DFT results

Atomic nitrogen adsorbed on the (111) surface of Ir (space group No. 225) (close-packed B step (triangular riser) of the non-reconstructed (332) vicinal face, 12.5 Å terrace width, N line density 1 per 8.1 Å of step) was studied in PBEsol (remark: the same calculation in r2SCAN+rVV10 missed its lab check), where its energetic preference for the best step site over the best terrace site (positive for accumulation at steps) equals 0.38 eV, its step energy change Δβ per unit length (N moved from terrace to step) equals -47 meV/Å, its dilute-limit Boltzmann estimate of log10(best step site occupancy/best terrace site occupancy) at 25 °C equals 6.5, its dilute-limit Boltzmann estimate of log10(best step site occupancy/best terrace site occupancy) at 200 °C equals 4.1 and its dilute-limit Boltzmann estimate of log10(best step site occupancy/best terrace site occupancy) at 400 °C equals 2.9.

Within PBEsol, the solute In on the (111) surface of Rh (space group Fm-3m) (unreconstructed, with the B step (close-packed, with a triangular microfacet), on the vicinal (332) surface with terraces 12.3 Å wide, one In per 8.0 Å of step) (remark: the same calculation in r2SCAN+rVV10 missed its lab check) is found to have an energetic preference for the best step site over the best terrace site (positive for accumulation at steps) of 0.36 eV, a step energy change Δβ per unit length (In moved from terrace to step) of -45 meV/Å, a dilute-limit Boltzmann estimate of log10(best step site occupancy/best terrace site occupancy) at 25 °C of 6.1, a dilute-limit Boltzmann estimate of log10(best step site occupancy/best terrace site occupancy) at 200 °C of 3.8 and a dilute-limit Boltzmann estimate of log10(best step site occupancy/best terrace site occupancy) at 400 °C of 2.7.

The Pb impurity on the (111) surface of Cu (space group No. 225) (unreconstructed stepped (557) surface with 12.4 Å wide terraces and close-packed A-type steps ({100}-type microfacets), one Pb every 7.6 Å along the step direction) was studied in r2SCAN+rVV10 on rescaled PBEsol geometries (remark: this method missed its lab check; sensitive to the k-mesh), where its energetic preference for the best step site over the best terrace site (positive for accumulation at steps) equals 0.34 eV, its step energy change Δβ per unit length (Pb moved from terrace to step) equals -45 meV/Å, its dilute-limit Boltzmann estimate of log10(best step site occupancy/best terrace site occupancy) at 25 °C equals 5.8, its dilute-limit Boltzmann estimate of log10(best step site occupancy/best terrace site occupancy) at 200 °C equals 3.6 and its dilute-limit Boltzmann estimate of log10(best step site occupancy/best terrace site occupancy) at 400 °C equals 2.6.